DFT results

crystal; space group; functional; remark; formation energy [eV/atom]
Ta3V2C5; I4/mmm, no. 139; r2SCAN+SOC; doubtful: it includes the strain energy of another functional's geometry; -0.64
Sc5RhAu4; P4/mmm, no. 123; DFT-PBEsol; -; -0.85
MoCo2; P6_3/mmc, no. 194; DFT (r2SCAN); -; 0.20
Ba2HfSe4; P2_1/m, no. 11; r2SCAN+rVV10; -; -2.00